Calculated properties

crystal, system, method, result
otherwise hydrogen-covered silicon (001)-(2×1) surface with SB steps in the rebonded configuration, "reaction SiH3CH3(g) → SiH3* + CH3* (dissociative adsorption) at two neighbouring rebonded atoms at a step's foot (bare Si and bare Si), slab model with a 4.73 nm² lateral cell", r2SCAN+rVV10, "d(Si-Si) of the new bond, product 2.34 Å; C-Si bond length of the newly formed bond in the product 1.88 Å"
otherwise H-covered 4H-SiC(0001), "reaction SiH2Cl2(g) → SiHCl2* + H* (dissociative adsorption) at two neighbouring top atoms (bare Si and bare Si), 0.98 nm² cell", r2SCAN+rVV10, "d(Si-Si) of the new bond, product 2.46 Å; H-Si bond length of the newly formed bond in the product 1.49 Å"